Computed values

Crystal	Symmetry	Theory	Volume per atom [Å³/atom]
cubic HfCr2	Fd-3m, cubic	HISS	14